Crystal & Space group & Case & Method & Result \\
\hline
GaGe$_2$SbTe$_5$ & P3m1 & P$_{Te}$ defect (next to 3 Ge and 3 Sb), 5% P & rev-vdW-DF2 & lattice parameter a 4.173 Å; c-axis length 16.67 Å; mean dopant-site bond length (CN = 6) 2.814 Å; per-atom volume change ΔV/V$_0$ -1.585 % \\
rhombohedral Bi2Se3 & R-3m & sheet, 2 layers & PBE+D3(BJ) & IP 5.57 eV \\
ordered ZnInSe$_{1.5}$S$_{0.5}$ & P4/mmm & - & r2SCAN+rVV10 & calculated electronic band gap 0.00 eV \\
CuAlGe2P4 & I-4 & neutral P-on-Al antisite, 32-atom cell, from the pure elements & PET-OMat-S (machine-learned potential) & formation energy 2.40 eV \\